compound, symmetry, theory, atomic volume [Å3/atom]
KAu3In4, P4/mmm, r²SCAN, 25.1
monoclinic KV₂Br₆, C2/m, r²SCAN+U+rVV10, 30.4
orthorhombic V₆Cr₅Fe, Immm, r²SCAN, 12.6
trigonal BiNiUO₆, P3̄, r²SCAN+U, 13.3
hexagonal Sc₃Zn₂In₃, P6̄2m, r²SCAN, 20.5
monoclinic ordered MgHf₀.₅Zr₁.₅N₃, C2/m, r²SCAN, 11.5
tetragonal Cs₂SrH₂F₂, I4/mmm, r²SCAN+rVV10, 23.7
monoclinic PbIn₂NpBr₈, P2/m, r²SCAN+rVV10, 37.0
monoclinic NbCuZn₁₁, C2/m, r²SCAN, 14.0
Nb2Rh5Al, Pbam, r²SCAN, 14.6
Tl2ErYS4, P2/m, r²SCAN+rVV10, 25.4
monoclinic La₄Cu₂Sn₅, C2/m, r²SCAN, 27.0